Simulation summary

Formula, Symmetry, Case, Functional, Remark, Surface energy [J m-2]
dinickel silicide, Pmmn, "(010) slab, slab thickness = 3.8 Å", HSEsol, doubtful: it includes the strain energy of another functional's geometry, 2.41
SrLa7, Immm, "(100) surface, 9.2 Å film", SevenNet-0 (machine-learned potential), -, 0.35
CaNiSi2, P63/mmc, "(11-20) slab, slab thickness = 3.8 Å", PBEsol, -, 1.34
Ta2Nb5, I4/mmm, "(110) slab, slab thickness = 11.6 Å", PBEsol, -, 2.39
TiV2C2, R-3m, "(11-20) slab, slab thickness = 8.8 Å", PBEsol, -, 3.57
Zr4NbPd3, P4/mmm, "(110) slab, slab thickness = 9.6 Å", HSE06, doubtful: it includes the strain energy of another functional's geometry, 1.64
PuOF, P4/nmm, "(100) surface, 3.9 Å film", PBEsol, -, 0.79
HfZr3CN3, P4mm, "(110) slab, slab thickness = 11.4 Å", r²SCAN+SOC, doubtful: it includes the strain energy of another functional's geometry, 1.62
Ag3Cu7, P4mm, "(110) surface, 7.7 Å film", r²SCAN+SOC, doubtful: it includes the strain energy of another functional's geometry, 1.38
CdHgZnSe3, Cm, "(010) slab, slab thickness = 8.4 Å", HSE06, -, 0.25
AlB2P2As, C2, "(100) slab, slab thickness = 15.4 Å", PET-MAD-S 1.6 (machine-learned potential), -, 1.29
Ir2Cu3Al3, P3m1, "(11-20) slab, slab thickness = 10.4 Å", r²SCAN+SOC, doubtful: it includes the strain energy of another functional's geometry, 1.71
tetragonal rutile vanadium dioxide, -, "(101) slab, slab thickness = 9.5 Å", PBEsol, -, 1.01
Co2NiAl5, I4mm, "(100) slab, slab thickness = 9.9 Å", r2SCAN, -, 1.57
Nb5Ru6Pd, Immm, "(001) slab, slab thickness = 19.1 Å", r2SCAN, -, 2.59
SrCaAg, C2/m, "(001) slab, slab thickness = 14.5 Å", r2SCAN, -, 0.56